Simulation summary

* Si in Fd-3m, cleavage through a sheet of P on Si sites in the (111) plane, 1.95 P per nm² or 1 per 4 primitive cells of the plane, neutral cell, cut between atomic planes 2.36 Å apart: r2SCAN+rVV10 on r2SCAN geometries (remark: not checked against measurements; may depend on the slab's thickness; less certain, as the guest may lift the face's reconstruction) change in the relaxed work of separation per P atom (its segregation energy from the crystal to the new surface, negative if it embrittles) -1.40 eV, relative change in the relaxed work of separation (from the pure crystal's) -13.3 %, relaxed work of separation (both faces together) 2.86 J/m²
* (1,5-cyclooctadiene)(ethylcyclopentadienyl)iridium adsorbed on Ir(111), with a quarter layer of O in fcc hollows (2×2), coverage 0.98 per nm², intact: vdW-DF2 (remark: not checked against measurements) adsorption energy (negative if bound) -1.00 eV
* HfO2 in P42/nmc, Ti on Hf's site: DD-RSH-CAM (remark: this charge state isn't settled) distance from the Ti atom to its nearest neighbour, O (charge -2) 2.18 Å, displacement of the Ti atom from the lattice site (charge -2) 0.02 Å, distance from the Ti atom to its nearest neighbour, O (charge -4) 2.15 Å, displacement of the Ti atom from the lattice site (charge -4) 0.08 Å
* removal of one neutral hydrogen atom from a free, rearranged CHI3⁺ ion to leave CI3⁺: ωB97M-V//ωB97X-D3(BJ) (remark: not checked against measurements) dissociation energy at 0 K 2.35 eV
* the gas-phase reaction AlCl3(CO) → AlCl3 + CO: a collision-limit estimate on ωB97M(2)//PBE0-D3(BJ) (remark: not checked against measurements; at the collision or kT/h limit) log10 of an upper bound on the high-pressure rate constant in s⁻¹ (400 °C) 13.1
* low quartz (SiO2), (H_i + C_O) complex, net spin 1 μB at charge 0 and 0 μB at charge -1: DD-r2SCAN transition level above valence band (0/-1) 7.07 eV, transition level below conduction band (0/-1) 3.51 eV
* BHOH adsorbed on the W (110) facet: rev-vdW-DF2 (remark: this method missed its lab check) formation energy (against BH3(g), H2O(g) and H2(g)) -3.16 eV
* free pair of neutral germanium and lead atoms, lowest electronic state found, head-on collision, by centre-of-mass energy: scalar-relativistic Hartree-Fock (remark: not checked against measurements; lacks spin-orbit coupling, which matters here) distance of closest approach (at 1 eV) 2.124 Å, distance of closest approach (at 3 eV) 1.969 Å, distance of closest approach (at 10 eV) 1.723 Å, distance of closest approach (at 30 eV) 1.454 Å, distance of closest approach (at 100 eV) 1.174 Å